DFT results

Formula; Case; Theory; Remark; Indium-115 quadrupolar coupling C_Q [MHz]; Quadrupole asymmetry parameter η
low-density a-InGaZnO4 model with ρ = 5.53 g·cm⁻³; "In atom (with a share of the trapped electrons; neighbours O at 2.07, 2.17, 2.25 and 2.40 Å; nearest metal In at 2.92 Å; 3.01 Å from the defect) at interstitial H (charge -1; as a hydroxyl; nearest metals In at 2.5 Å, In at 2.7 Å, Zn at 2.7 Å, In at 2.7 Å and In at 2.9 Å)"; HSE06 on r2SCAN geometries; "such values missed their lab check, which had only other elements; a learned potential made the glass; metals trap two of the electrons, and in HSE06 such forms are almost never as stable as charge +1; includes a lasting rearrangement of the glass"; -194; 0.76